DFT results

We ran DFT (PBEsol) on monoclinic NbWSi$_4$(100) in C2/m (12.0 Å film) and found that its density of states within about 0.2 eV of the Fermi level is 0.506 states/eV per atom.

When a 2D sheet of monoclinic ZrSnS$_2$Se$_2$ in Pm (2 layers) is calculated with DFT (LDA), the density of states within about 0.2 eV of the Fermi level is 0.193 states/eV per atom.